Calculated properties

According to ωB97M-V//ωB97X-D3(BJ), the reaction Zn(O₂CH)(g) → Zn(g) + O₂CH(g) (remark: not checked against measurements) has a bond dissociation energy D_0 of 2.16 eV.

At the ωB97M-V//r2SCAN+rVV10 level, MgCp2 adsorbed on fluorinated monoclinic ZrO2(-111), with 18.0 F per nm² (undissociated, 0.75 molecules/nm²) (remark: not checked against measurements; partly dissociated, with a bond stretched by over 18%; the surface is metastable, as it has a lower form; a bond of the surface opens) shows an adsorption energy E_ads (negative = exothermic) of -0.99 eV.

According to transition-state theory on ωB97M(2)//PBE0-D3(BJ), the gas-phase reaction WEt5 → WHEt4 + C2H4 (remark: not checked against measurements) has a log10 of the HPL rate constant k∞ in s⁻¹ at 200 °C of 2.6, a log10 of the HPL rate constant k∞ in s⁻¹ at 300 °C of 4.4 and a log10 of the HPL rate constant k∞ in s⁻¹ at 400 °C of 5.7.

At the r2SCAN+rVV10+SOC level, Hf-substitutional Cu in freestanding ML 1T-HfS₂ (remark: an unsure charge correction; such values missed their lab check) shows a (2+/+) defect level above the top of the valence band of -0.57 eV, a (2+/+) defect level below the bottom of the conduction band of 2.13 eV and an ε(+2/+1) vs. vacuum of -7.21 eV.

According to r2SCAN+rVV10, a surface Cu atom (bonded to 9 Cu, and to N of the adsorbate; 0.2 Å above the adsorbate-free surface's top heavy atom) beside intact adsorbed NMe3 on uncovered (111) face of copper (adsorbed at an areal density of 1.14/nm²) has a minimum bond distance r_min(Cu–Cu) of 2.55 Å, a length of the longest copper–copper bond of 2.63 Å and a surface–adsorbate Cu–N bond length of 2.19 Å.

At the r2SCAN meta-GGA level, an O atom (bonded to 3 Ga; 2.82 Å from the defect) at interstitial H (charge +1; as a hydroxyl; nearest metals Ga at 2.4 Å, Ga at 2.5 Å, Ga at 2.5 Å, Ga at 2.7 Å and Ga at 2.8 Å) in amorphous-phase Ga₂O₃ (remark: not checked against measurements; a learned potential made the glass; without the cell's charged background, about 0.2 eV higher per unit of positive charge; with the core hole its sign may differ) shows a ΔEB(O 1s, initial state) with respect to the pristine-film O average of 0.66 eV and an O 1s binding energy shift without final-state effects, relative to the same atom in the absence of the defect of 0.11 eV.

At the DFT (PBEsol) level, (C, O)-codoped wurtzite Al₀.₆₇Sc₀.₃₃N (4.17% and 4.17% of anion sites, respectively) (zero stress, one Al₃₂Sc₁₆C₂N₄₄O₂ special quasirandom structure (SQS), single-domain) (remark: not checked against measurements) shows a piezoelectric coefficient e33 of 2.80 C/m2, a piezoelectric coefficient e31 of -0.78 C/m2, a piezoelectric coefficient e15 of -0.25 C/m2 and an e31,f of -2.72 C/m2.

According to rev-vdW-DF2, Nb on Mo's site in free-standing monolayer 2H-MoS2 (remark: not checked against measurements) has a ΔHf of the neutral defect from bcc Nb and bcc Mo of -0.22 eV.

At the r2SCAN meta-GGA level, Ir (iridium) [Fm3̄m] (shear plane (001), shear direction [110], remaining stresses zero) (remark: past the first instability in r2SCAN) shows a deformation energy (10.5% strain in shear) of 127.3 meV atom⁻¹, a deformation energy (14% strain in shear) of 216.0 meV atom⁻¹, a deformation energy (17.5% strain in shear) of 315.8 meV atom⁻¹ and a deformation energy (21% strain in shear) of 417.4 meV atom⁻¹.

According to HSE06 on r2SCAN geometries, an In atom (bonded to 4 O; to 5 O without the defect; 2.37 Å from the defect) at an O vacancy (charge +2; the missing O was bonded to 2 In and 2 Zn; nearest metals Zn at 2.0 Å, In at 2.4 Å, In at 2.4 Å, Zn at 3.0 Å and Ga at 3.4 Å) in amorphous In-Ga-Zn-O (In:Ga:Zn = 1:1:2) (remark: such values missed their lab check, which had only other elements; a learned potential made the glass; includes a lasting rearrangement of the glass) has a ¹¹⁵In quadrupole coupling C_Q (eQV_zz/h) of 569 MHz.

At the LAK on r2SCAN geometries level, an O atom (neighbours Ga at 1.86 Å (which has 3 O), Zn at 2.12 Å (5 O), In at 2.20 Å (5 O), In at 2.20 Å (6 O); 2.69 Å from the defect) at an O vacancy (charge +1; the missing O was bonded to 2 Ga and 1 Zn; nearest metals Ga at 1.6 Å, Ga at 1.9 Å, Zn at 2.1 Å, Zn at 3.0 Å and In at 3.2 Å) in amorphous In-Ga-Zn oxide (In:Ga:Zn = 2:1:2) (remark: not checked against measurements; a learned potential made the glass; this form is never the stable one in HSE06) shows a ¹⁷O a_iso of -43.5 MHz, a smallest-magnitude principal value of the ¹⁷O hyperfine tensor of -34.7 MHz, a principal value of A(¹⁷O) with the second-largest magnitude of -35.0 MHz and a largest-magnitude principal value of the ¹⁷O hyperfine tensor of -60.9 MHz.

According to RPBE, the Σ33 (441)[11̄0] STGB in CsCl-type RuAl (remark: not checked against measurements; may not be converged) has a work of separation of 2.91 J/m2.